Computed values

Task: estimate the r2SCAN+U result for O₁₅V₇ [No. 8].
Answer: largest atomic moment 1.43 μB, magnetisation 0.00 T and lead of parallel spins over the best other order -4 meV per magnetic atom

Task: estimate the GGA-PBE result for AsO₃Tl [No. 57].
Answer: magnetic moment 0.00 μB/atom